First-principles data

With PET-MAD-S 1.6 (machine-learned potential), we obtain for MgZnO2 in R-3m an energy relative to the Pm phase of -5.73 meV/atom. Calculations on Cd5Pb3Te8 in #8 with DFT (PBE) yield a computed direct band gap of 1.138 eV. With r2SCAN meta-GGA, we obtain for Fe2PtPd in Pmm2 (on the lattice of Fe2PtNi) an electronic density of states near the Fermi level (within about 0.4 eV) of 0.560 states/eV per atom, a spin polarization near the Fermi level of -48.30 % and a max. atomic spin moment ms of 3.110 Bohr magnetons. With DFT-LDA, we obtain for Ge2HfTiO6 in #225 a computed direct band gap of 1.776 eV. Calculations on AuAlPI in #160 with PBE+D3(BJ) yield a formation energy per atom of -0.2 eV per atom. Calculations on HfZrN2 in Amm2 with DFT (PBE) yield an electronic density of states near the Fermi level (within about 0.4 eV) of 0.252 states/eV per atom. With PET-OMat-S (machine-learned potential), we obtain for Hf2Nb2TiC5 in #107 a formation energy per atom of -0.8 eV per atom. With r2SCAN meta-GGA, we obtain for SnPbGe2 in #31 ((001) in-plane biaxial strain of -3%, no out-of-plane cell relaxation) an average distance from each atom to its closest neighbor of 2.625 Å, a shortest Pb–neighbor distance in the first coordination shell of 2.675 Å and a maximum distance from Pb to its first-shell neighbors of 2.687 Å. With DFT-LDA, we obtain for CeB6 in #221 (+0.5% [111] uniaxial strain) (remark: doubtful) an electronic density of states near the Fermi level (within about 0.2 eV) of 0.769 states/eV per atom and a spin polarization near the Fermi level of 61.45 %. Calculations on Rb2Sn2H5Br in #123 with optB86b-vdW (remark: doubtful) yield an electronic density of states near the Fermi level (within about 0.2 eV) of 0.058 states/eV per atom. With DFT (PBEsol), we obtain for NiAgIn in #156 (+2% [1-100] uniaxial strain) an average volume per atom of 16 A^3/atom. With DFT (PBEsol), we obtain for ZrSiSe in #129 an elastic stiffness coefficient c44 of 89.31 GPa, a Poisson's ratio from the Hill-averaged bulk and shear moduli of 0.221, an aggregate compressional wave velocity VP of 6.077 km/s, a vt (polycrystal) of 3.636 km/s and an elastic-constant Debye temperature TD of 457.0 K. With DFT (PBE), we obtain for a two-dimensional crystal of InGaSe2 (+1.6% in-plane uniaxial strain perpendicular to the shortest lattice vector, other dimensions fixed) a computed direct band gap of 1.378 eV. Calculations on a sheet of FeBiSbTe4 with HSEsol yield a total magnetic moment per atom of 0.6 Bohr magnetons per atom. With DFT (PBE), we obtain for Fe3Co2Ni in #65 an electronic density of states near the Fermi level (within about 0.2 eV) of 0.990 states/eV per atom, a spin polarization near the Fermi level of -72.40 % and a max. atomic spin moment ms of 2.738 Bohr magnetons. With DFT (PBE), we obtain for rutile CrO2 (remark: not the ground state) an electronic density of states near the Fermi level (within about 0.2 eV) of 0.615 states/eV per atom and a max. atomic spin moment ms of 1.624 Bohr magnetons.